r²SCAN predicts that a Ga atom (bonded to 6 O; 3.54 Å from the defect) at an O vacancy holding one H (charge -1; as H on metal; the missing O was bonded to 1 In, 1 Ga and 1 Zn; nearest metals In at 1.5 Å, Ga at 1.6 Å, Ga at 2.6 Å, Ga at 3.5 Å and Ga at 3.6 Å) in amorphous InGaZnO$_{4}$ (remark: such values missed their lab check; a learned potential made the glass; the structure isn't a minimum in HSE06; metals trap two of the electrons, and in HSE06 such forms are almost never as stable as charge +1) has a ⁷¹Ga quadrupole coupling constant (C_Q) of 6.8 MHz and an asymmetry parameter η of the electric field gradient tensor of 0.55.